compound & symmetry & case & method & result \\
\hline
sodium lutetium sulfide NaLuS₂ & No. 166 & - & GGA-PBEsol & theoretical electronic band gap 2.08 eV \\
scandium indium gallium nitride ScIn₂GaN₄ & No. 156 & neutral antisite indium on the gallium sublattice, 32-atom cell & WC & theoretical maximum gap around the Fermi energy 0.729 eV; theoretical electronic gap between occupied and empty levels 0.729 eV \\
GaAlNAs & No. 25 & silicon at the gallium position, 25% Si & AM05 & mean density of states in a window of roughly ±0.4 eV centred on EF 0.146 states/eV per atom \\
alpha-PtO₂ & No. 164 & nanosheet, 1 layer & rev-vdW-DF2 & ionization potential 7.24 eV \\
Ga₆Al₂In₄As₃Sb₉ & No. 8 & - & PET-OMat-S (machine-learned potential) & volume per atom 30.4 Å^3/atom \\
Ba2ZrSnO6 & P4/mmm & V substituting for Sn, 1 in 4 & GGA-PBE & lattice parameter along the a axis 5.918 angstrom; cell parameter along the c axis 4.197 angstrom; average nearest-neighbor distance at the 6-coordinate dopant site 2.003 angstrom; relative change in volume per atom -1.505 % \\
magnesium aluminum sulfide MgAl₂S₄ & No. 62 & mercury at the aluminum position (4-fold site), 1 in 8 & MACE-MPA-0 (machine-learned potential) & ΔE_sub 3.53 eV \\
platinum sulfide PtS₂ & No. 164 & nanosheet, 3 layers & HSE & theoretical Eg (direct) 1.767 eV \\